First-principles data

[r2SCAN+rVV10] a free-standing (001) film of 6 cation layers cut from polar orthorhombic (Pca21) ZrO2, polar axis c, with 1 × (O²⁻ added on the positive face and O²⁻ taken off on the negative face) per 27 Å² cell, faces named by its polarization as cut (remark: not checked against measurements; the film left that phase as it relaxed, and what it became depends on the search): slab energy in excess of the bulk crystal divided by the total area of both surfaces = 1.722 J/m², energy difference E − Em (m: bulk monoclinic P21/c phase) = 512.9 meV per cation, vacuum level difference between the polar faces (positive minus negative) = 0.00 eV
[HSE06] Al8SbAs7 [F-43m], Mn_Al center, ordered alloy, 16e site, first shell of 3 As and 1 Sb atoms, mean neighbour distance 2.49 Å (remark: less sure for a partly filled d or f shell; this method missed its lab check): acceptor ionization energy (0/-) = 0.61 eV, trap depth Ec − Et (0/-) = 1.05 eV
[rev-vdW-DF2//r2SCAN+rVV10] GaF3(01-12) surface at a six-coordinate site, reaction Ga(OCH3)* + F* + CH3OH(g) → Ga(OCH3)2* + HF(g) at a top Ga atom (originally bonded to 6 F), A = 2.01 nm² per surface cell (remark: not checked against measurements; a state may be metastable): reaction energy of the ligand uptake step = -0.06 eV
[r2SCAN] amorphous mixed oxide of indium, gallium and zinc in the atomic proportions 3:2:1, O atom (bonded to 2 In, 1 Ga and 1 Zn at 1.83 to 2.37 Å), non-defective cell, melt-quench realization 8 (remark: such values missed their lab check; a learned potential made the glass): NQCC C_Q for ¹⁷O = 3.53 MHz, EFG asymmetry parameter η = 0.39